DFT results

Mg3BN3 (No. 194) was studied in r2SCAN meta-GGA, where its theoretical energy gap equals 1.83 eV. Ga2TeS2 (No. 109) was studied in r2SCAN meta-GGA, where its net spin moment equals 0.00 μB per atom.